Computed values

A rhodium-on-silicon substitution (Rh_Si) in β-silicon nitride (P6_3/m, No. 176) (net spin moment: 2 μB for charge -1, 3 μB for charge -2) was studied in HSE06 hybrid DFT (remark: such values missed their lab check), where its PL FWHM (0 K, electron capture, initial charge -1) equals 0.55 eV and its spectral width of the emission at T = 0 K (h⁺ capture, initial q = -2) equals 0.50 eV.